First-principles data

* In-for-Si substitution in layer 1 of wide a-Ti₀.₅₀Si₀.₅₀/Si interface sample 4 (site 5, NN: 3 Ti + 2 Si): HSE06 + SOC segregation energy from the bulk -2.74 eV, shift of the electron barrier 0.065 eV
* P for Si in plane 1 (site 1, with 1 Ti, 1 Ge and 2 Si as neighbours) at a contact of amorphous Ti0.50(Si,Ge)0.50 on Si0.5Ge0.5, sample 3: r2SCAN (VASP, unrelaxed, cells: 4, k points: 2) segregation energy from the bulk -1.14 eV, shift of the electron barrier -0.150 eV
* B for Si in the film (site 11, with 7 Ti and 2 Si as neighbours) at a contact of amorphous Ti0.50Si0.50 on Si, sample 7: r2SCAN (VASP, relaxed) segregation energy from the bulk -0.35 eV, shift of the electron barrier -0.017 eV, volume added by the dopant -7.97 Å³
* In-on-Ge defect in atomic layer 3 (site 3, next to 2 Ge and 2 Si atoms) of the Si₀.₅Ge₀.₅/amorphous Ti₀.₅₀(Si,Ge)0.50 junction, sample 10: r2SCAN (VASP, unrelaxed, k points: 4, spin orbit: False) segregation energy from the bulk -0.39 eV, shift of the electron barrier 0.357 eV
* S for Si in plane 1 (site 1, with 2 Ge and 2 Si as neighbours) at a contact of amorphous Ti0.50(Si,Ge)0.50 on Si0.5Ge0.5, sample 11: r2SCAN (VASP, relaxed) segregation energy from the bulk -1.45 eV, shift of the electron barrier -0.107 eV, volume added by the dopant -0.559 Å³
* substitutional Ga on Si site 4 of plane 3, with 4 Si nearest neighbors, in sample 2 of an amorphous Ti₀.₃₃Si₀.₆₇ contact to Si: r2SCAN (VASP, relaxed, k points: 4, spin orbit: False) segregation energy from the bulk -0.61 eV, shift of the electron barrier 0.460 eV, volume added by the dopant -1.28 Å³
* Al-on-Ge defect in atomic layer 3 (site 4, next to 3 Ge and 1 Si atoms) of the Si₀.₅Ge₀.₅/amorphous Ti₀.₆₂(Si,Ge)0.38 junction, sample 2: HSE06 (our DFT code, unrelaxed, k points: 2) segregation energy from the bulk -0.65 eV, shift of the electron barrier 0.574 eV
* interstitial Sb in the amorphous film of an a-Ti₀.₅₀Si₀.₅₀/Si contact (site 2, 3 Ti and 6 Si neighbors, wide sample 7): r2SCAN (VASP, relaxed, k points: 3, spin orbit: False) segregation energy from the bulk -0.51 eV, shift of the electron barrier 0.043 eV, volume added by the dopant 20.9 Å³
* As for Si in plane 3 (site 1, with 4 Si as neighbours) at a contact of amorphous Ti0.33Si0.67 on Si, sample 2: HSE06 + SOC segregation energy from the bulk -0.75 eV, shift of the electron barrier -0.624 eV
* P_Si defect coordinated to 2 Pt and 2 Si at site 1 in plane 1 of Si/a-Pt₀.₅₀Si₀.₅₀ junction sample 2: r2SCAN (VASP, relaxed, k points: 4, spin orbit: False) segregation energy from the bulk -0.78 eV, shift of the electron barrier -0.093 eV, volume added by the dopant 3.34 Å³
* P-doped a-Ti₀.₅₀Si₀.₅₀/Si contact (wide sample 7, dopant on Si site 23 in the film, next to 7 Ti + 2 Si): r2SCAN (our DFT code, on VASP's structure, force limit: 0.01) segregation energy from the bulk -0.65 eV, shift of the electron barrier 0.001 eV
* Ga_Ge defect with 6 Ti, 1 Ge and 1 Si neighbours in amorphous Ti₀.₅₀(Si,Ge)0.50 at its contact with the Si₀.₅Ge₀.₅ substrate (site 15, wide sample 3): r2SCAN (VASP, relaxed) segregation energy from the bulk -0.2 eV, shift of the electron barrier 0.000 eV, volume added by the dopant -0.799 Å³
* As for Si in plane 2 (site 3, with 1 Ti, 2 Ge and 2 Si as neighbours) at a contact of amorphous Ti0.62(Si,Ge)0.38 on Si0.5Ge0.5, sample 2: HSE06 (VASP, unrelaxed, k points: 2) segregation energy from the bulk -0.65 eV, shift of the electron barrier -0.270 eV
* Se_Si at the a-Ti₀.₅₀(Si,Ge)0.50/Si₀.₅Ge₀.₅ contact (wide sample 5, layer 5, site 4, nearest neighbors: 4 Si): HSE06 (VASP, unrelaxed) segregation energy from the bulk -0.77 eV, shift of the electron barrier -0.794 eV
* substitutional Sb on Si site 1 of plane 2, with 4 Si nearest neighbors, in sample 1 of an amorphous Pt₀.₅₀Si₀.₅₀ contact to Si: r2SCAN (VASP, unrelaxed, k points: 2, spin orbit: False) segregation energy from the bulk -0.65 eV, shift of the electron barrier -0.565 eV
* S for Si in plane 2 (site 1, with 4 Si as neighbours) at a contact of amorphous Ti0.50Si0.50 on Si, sample 19: HSE06 + SOC segregation energy from the bulk -2.37 eV, shift of the electron barrier -0.360 eV
* Sb_Ge substitutional defect with 3 Ti, 1 Ge and 2 Si nearest neighbors at site 3 in plane 1 of Si₀.₅Ge₀.₅/a-Ti₀.₆₂(Si,Ge)0.38 interface sample 3: HSE06 + SOC segregation energy from the bulk -0.99 eV, shift of the electron barrier -0.099 eV
* Si₀.₅Ge₀.₅/amorphous Ni₀.₅₀(Si,Ge)0.50 interface (sample 4) with Sb in place of Si at site 2 of layer 5 (neighboring atoms: 3 Ge and 1 Si): r2SCAN (VASP, relaxed) segregation energy from the bulk -0.62 eV, shift of the electron barrier -0.944 eV, volume added by the dopant 9.44 Å³
* P_Ge defect coordinated to 2 Ti and 3 Ge at site 3 in plane 1 of Ge/a-Ti₀.₅₀Ge₀.₅₀ junction sample 1: HSE06 + SOC segregation energy from the bulk -0.99 eV, shift of the electron barrier -0.168 eV
* Si₀.₅Ge₀.₅/amorphous Ti₀.₃₃(Si,Ge)0.67 interface (sample 4) with Sn in place of Si at site 1 of layer 4 (neighboring atoms: 1 Ge and 3 Si): HSE06 + SOC segregation energy from the bulk 0.02 eV, shift of the electron barrier 0.016 eV
* a-Ti₀.₅₀(Si,Ge)0.50/Si₀.₅Ge₀.₅ junction (sample 10) with one Ge atom of the amorphous film (site 11, next to 6 Ti and 2 Si) replaced by C: HSE06 + SOC segregation energy from the bulk -0.24 eV, shift of the electron barrier -0.05 eV
* B_Ge defect with 2 Ti, 2 Ge and 2 Si neighbours in amorphous Ti₀.₅₀(Si,Ge)0.50 at its contact with the Si₀.₅Ge₀.₅ substrate (site 5, wide sample 9): r2SCAN (VASP, relaxed, k points: 3) segregation energy from the bulk 0.07 eV, shift of the electron barrier -0.001 eV, volume added by the dopant -13.8 Å³
* Si₀.₅Ge₀.₅/amorphous Ni₀.₅₀(Si,Ge)0.50 interface (sample 4) with P in place of Si at site 1 of layer 2 (neighboring atoms: 3 Ge and 1 Si): HSE06 (our DFT code, unrelaxed, k points: 2) segregation energy from the bulk -1.12 eV, shift of the electron barrier -0.412 eV
* substitutional Sb on Si site 1 of plane 3, with 4 Si nearest neighbors, in sample 3 of an amorphous Ni₀.₅₀Si₀.₅₀ contact to Si: HSE06 + SOC segregation energy from the bulk -0.72 eV, shift of the electron barrier -0.945 eV